Simulation summary

We ran HISS on an O vacancy holding two H in amorphous InGaZnO4 (cooled at 3 K/ps) (remark: a learned potential made the glass; not checked against measurements) and found that its σ of ε(+2/0) over sites is 0.24 eV and its standard deviation of the (+2/0) charge transition level over sites, after any downhill hop in each charge state is 0.28 eV.